{"compound": "initially adsorbate-free β-Ga2O3(010) surface in a rearranged configuration, at an adsorbed HF loading of 15.3/nm²", "system": "1.37 nm² surface cell", "method": "r²SCAN+rVV10", "remark": "a rebuilt layer, which a real surface needn't reach", "mean Bader charge before the modification (surface Ga bonded to 2 F of the added atoms) [e]": 1.96, "mean Bader charge after the modification (surface Ga bonded to 2 F of the added atoms) [e]": 2.09, "mean length of the intact back bonds to O before the modification (surface Ga bonded to 2 F of the added atoms) [Å]": 1.959, "mean length of the intact back bonds to O after the modification (surface Ga bonded to 2 F of the added atoms) [Å]": 1.955}
{"compound": "initially bare α-quartz SiO2(0001), closed by siloxane bridges, after adsorbing 0.7 HF per nm²", "system": "1.44 nm² cell", "method": "r²SCAN+rVV10", "remark": "a rebuilt layer, which a real surface needn't reach", "mean Bader charge before the modification (surface O bonded to 1 H of the added atoms) [e]": -1.68, "mean Bader charge after the modification (surface O bonded to 1 H of the added atoms) [e]": -1.50, "mean length of the intact back bonds to Si before the modification (surface O bonded to 1 H of the added atoms) [Å]": 1.623, "mean length of the intact back bonds to Si after the modification (surface O bonded to 1 H of the added atoms) [Å]": 1.601}
{"compound": "HCl-treated amorphous HfO2 (bare before treatment, 2.5 HCl/nm² adsorbed)", "system": "1.20 nm² surface cell", "method": "r²SCAN+rVV10", "remark": "a rebuilt layer, which a real surface needn't reach; one patch of a glass that a learned potential made", "mean Bader charge before the modification (surface Hf bonded to 1 Cl of the added atoms) [e]": 2.66, "mean Bader charge after the modification (surface Hf bonded to 1 Cl of the added atoms) [e]": 2.69, "mean length of the intact back bonds to O before the modification (surface Hf bonded to 1 Cl of the added atoms) [Å]": 2.084, "mean length of the intact back bonds to O after the modification (surface Hf bonded to 1 Cl of the added atoms) [Å]": 2.131}
{"compound": "restructured a-InGaZnO4 with OH groups after adsorption of 5.2 HF molecules per nm²", "system": "1.16 nm² surface cell", "method": "r²SCAN+rVV10", "remark": "a rebuilt layer, which a real surface needn't reach; one patch of a glass that a learned potential made", "mean Bader charge before the modification (surface Zn bonded to 2 F of the added atoms) [e]": 1.34, "mean Bader charge after the modification (surface Zn bonded to 2 F of the added atoms) [e]": 1.40, "mean length of the intact back bonds to O before the modification (surface Zn bonded to 2 F of the added atoms) [Å]": 1.992, "mean length of the intact back bonds to O after the modification (surface Zn bonded to 2 F of the added atoms) [Å]": 2.009}
{"compound": "Cl/InP(110) with 1.4 Cl atoms nm⁻² adsorbed on the originally clean surface", "system": "1.47 nm² surface cell", "method": "r²SCAN+rVV10", "mean Bader charge before the modification (surface In bonded to 1 Cl of the added atoms) [e]": 0.87, "mean Bader charge after the modification (surface In bonded to 1 Cl of the added atoms) [e]": 1.13, "mean length of the intact back bonds to P before the modification (surface In bonded to 1 Cl of the added atoms) [Å]": 2.512, "mean length of the intact back bonds to P after the modification (surface In bonded to 1 Cl of the added atoms) [Å]": 2.577}
{"compound": "OH-covered bixbyite-type In2O3(111) with 3.4 nm⁻² bridge-bonded OH, after one-for-one Cl-for-OH exchange of 0.6 OH nm⁻²", "system": "1.78 nm² surface cell", "method": "r²SCAN+rVV10", "mean Bader charge before the modification (surface In bonded to 1 Cl of the added atoms) [e]": 1.97, "mean Bader charge after the modification (surface In bonded to 1 Cl of the added atoms) [e]": 1.93, "mean length of the intact back bonds to O before the modification (surface In bonded to 1 Cl of the added atoms) [Å]": 2.204, "mean length of the intact back bonds to O after the modification (surface In bonded to 1 Cl of the added atoms) [Å]": 2.188}
{"compound": "initially clean rutile TiO2(110) with 7.8 O atoms per nm² each replaced by 2 F atoms", "system": "1.15 nm² surface cell", "method": "r²SCAN+rVV10", "remark": "a rebuilt layer, which a real surface needn't reach; sensitive to the slab's thickness", "mean Bader charge before the modification (lifted surface Ti bonded to 4 F of the added atoms) [e]": 2.34, "mean Bader charge after the modification (lifted surface Ti bonded to 4 F of the added atoms) [e]": 2.41, "mean length of the intact back bonds to O before the modification (lifted surface Ti bonded to 4 F of the added atoms) [Å]": 1.817, "mean length of the intact back bonds to O after the modification (lifted surface Ti bonded to 4 F of the added atoms) [Å]": 1.835}
{"compound": "initially bare Cu(110), after adsorbing 22.3 O per nm²", "system": "0.72 nm² cell", "method": "r²SCAN+rVV10", "remark": "a rebuilt layer, which a real surface needn't reach; r2SCAN+rVV10's magnetism here may be an artefact", "mean Bader charge before the modification (surface Cu bonded to 1 O of the added atoms) [e]": 0.01, "mean Bader charge after the modification (surface Cu bonded to 1 O of the added atoms) [e]": 0.28, "mean length of the intact back bonds to Cu before the modification (surface Cu bonded to 1 O of the added atoms) [Å]": 2.515, "mean length of the intact back bonds to Cu after the modification (surface Cu bonded to 1 O of the added atoms) [Å]": 2.576}
{"compound": "AlN(10-10), with one NH2 on each top Al and one H on each top N, after adsorbing 8.6 HF per nm²", "system": "0.93 nm² surface cell", "method": "r²SCAN+rVV10", "remark": "a rebuilt layer, which a real surface needn't reach", "mean Bader charge before the modification (lifted surface N bonded to 1 H of the added atoms) [e]": -1.55, "mean Bader charge after the modification (lifted surface N bonded to 1 H of the added atoms) [e]": -1.23}
{"compound": "Si0.5Ge0.5(100)-(2×1), with one H on each dimer atom, after replacing 0.8 H per nm² by Br", "system": "1.23 nm² cell", "method": "r²SCAN+rVV10", "remark": "one random arrangement of the alloy", "mean Bader charge before the modification (surface Si bonded to 1 Br of the added atoms) [e]": 0.76, "mean Bader charge after the modification (surface Si bonded to 1 Br of the added atoms) [e]": 0.60, "mean length of the intact back bonds to Ge, Si before the modification (surface Si bonded to 1 Br of the added atoms) [Å]": 2.389, "mean length of the intact back bonds to Ge, Si after the modification (surface Si bonded to 1 Br of the added atoms) [Å]": 2.387}
{"compound": "Al(111) + 7.3 H/nm² (adsorbed on the bare surface)", "system": "0.83 nm² surface cell", "method": "r²SCAN+rVV10", "remark": "a rebuilt layer, which a real surface needn't reach", "mean Bader charge before the modification (surface Al bonded to 1 H of the added atoms) [e]": 0.01, "mean Bader charge after the modification (surface Al bonded to 1 H of the added atoms) [e]": 0.43, "mean length of the intact back bonds to Al before the modification (surface Al bonded to 1 H of the added atoms) [Å]": 2.834, "mean length of the intact back bonds to Al after the modification (surface Al bonded to 1 H of the added atoms) [Å]": 2.839}
{"compound": "rearranged form of amorphous Si3N4 with F and NH, after replacing 5.2 N per nm² by 3 F each", "system": "1.16 nm² surface cell", "method": "r²SCAN+rVV10", "remark": "a rebuilt layer, which a real surface needn't reach; one patch of a glass that a learned potential made", "mean Bader charge before the modification (surface Si bonded to 1 F of the added atoms) [e]": 3.21, "mean Bader charge after the modification (surface Si bonded to 1 F of the added atoms) [e]": 3.26, "mean length of the intact back bonds to N before the modification (surface Si bonded to 1 F of the added atoms) [Å]": 1.740, "mean length of the intact back bonds to N after the modification (surface Si bonded to 1 F of the added atoms) [Å]": 1.725}
{"compound": "initially clean Si(111)-(2×2) adatom–rest-atom surface after adsorption of 11.7 H atoms per nm²", "system": "1.53 nm² surface cell", "method": "r²SCAN+rVV10", "remark": "a rebuilt layer, which a real surface needn't reach", "mean Bader charge before the modification (surface Si bonded to 1 H of the added atoms) [e]": 0.03, "mean Bader charge after the modification (surface Si bonded to 1 H of the added atoms) [e]": 0.67, "mean length of the intact back bonds to Si before the modification (surface Si bonded to 1 H of the added atoms) [Å]": 2.383, "mean length of the intact back bonds to Si after the modification (surface Si bonded to 1 H of the added atoms) [Å]": 2.347}
{"compound": "initially bare monoclinic ZrO2(-111), after adsorbing 6.8 HF per nm²", "system": "1.33 nm² cell", "method": "r²SCAN+rVV10", "remark": "a rebuilt layer, which a real surface needn't reach", "mean Bader charge before the modification (surface O bonded to 1 H of the added atoms) [e]": -1.36, "mean Bader charge after the modification (surface O bonded to 1 H of the added atoms) [e]": -1.32, "mean length of the intact back bonds to Zr before the modification (surface O bonded to 1 H of the added atoms) [Å]": 2.212, "mean length of the intact back bonds to Zr after the modification (surface O bonded to 1 H of the added atoms) [Å]": 2.288}
{"compound": "GaN(0001) (0.75 ML OH and 0.25 ML H2O filling the Ga top sites) + 7.6 HCl adsorbed per nm²", "system": "1.05 nm² surface cell", "method": "r²SCAN+rVV10", "remark": "a rebuilt layer, which a real surface needn't reach; the polar slab has an unscreened field; the starting surface has a lower form", "mean Bader charge before the modification (surface N bonded to 1 H of the added atoms) [e]": -1.66, "mean Bader charge after the modification (surface N bonded to 1 H of the added atoms) [e]": -1.47, "mean length of the intact back bonds to Ga before the modification (surface N bonded to 1 H of the added atoms) [Å]": 1.938, "mean length of the intact back bonds to Ga after the modification (surface N bonded to 1 H of the added atoms) [Å]": 1.952}
{"compound": "fluorinated rutile SnO2(110) surface with 4.7 terminal and 4.7 bridging F atoms per nm², in which 2.3 O atoms per nm² are then each replaced by 2 F", "system": "1.29 nm² surface cell", "method": "r²SCAN+rVV10", "remark": "a rebuilt layer, which a real surface needn't reach; sensitive to the slab's thickness", "mean Bader charge before the modification (surface Sn bonded to 1 F of the added atoms) [e]": 2.65, "mean Bader charge after the modification (surface Sn bonded to 1 F of the added atoms) [e]": 2.68, "mean length of the intact back bonds to F, O before the modification (surface Sn bonded to 1 F of the added atoms) [Å]": 2.074, "mean length of the intact back bonds to F, O after the modification (surface Sn bonded to 1 F of the added atoms) [Å]": 2.056}
{"compound": "initially bare TiN(100), after adsorbing 16.8 Cl per nm²", "system": "0.71 nm² cell", "method": "r²SCAN+rVV10", "remark": "a rebuilt layer, which a real surface needn't reach; the slab may be too thin", "mean Bader charge before the modification (lifted surface Ti bonded to 5 Cl of the added atoms) [e]": 1.84, "mean Bader charge after the modification (lifted surface Ti bonded to 5 Cl of the added atoms) [e]": 2.04}
{"compound": "hydroxylated α-Al2O3(0001), with 15.3 bridging OH per nm², after adsorbing 4.4 HCl per nm²", "system": "1.37 nm² cell", "method": "r²SCAN+rVV10", "mean Bader charge before the modification (surface O bonded to 1 H of the added atoms) [e]": -1.50, "mean Bader charge after the modification (surface O bonded to 1 H of the added atoms) [e]": -1.42, "mean length of the intact back bonds to Al before the modification (surface O bonded to 1 H of the added atoms) [Å]": 1.871, "mean length of the intact back bonds to Al after the modification (surface O bonded to 1 H of the added atoms) [Å]": 1.979}